According to HSE06, the S-Si pair (S_C–Si_C) in diamond (carbon) (charge -1, spin 1/2, about Cs symmetry, nucleus: C with 4 C at 1.51 to 1.55 Å, 5.3 Å from the atom with the most spin, mean of 2 alike) has a smallest-magnitude principal value of the ¹³C hyperfine tensor of 20.2 MHz, a middle principal component of the carbon-13 HFC tensor (ordered by magnitude) of 20.5 MHz, a ¹³C hyperfine principal value A_zz (largest in magnitude) of 23.4 MHz and a core spin-polarisation contribution to the ¹³C Fermi contact term of -0.64 MHz.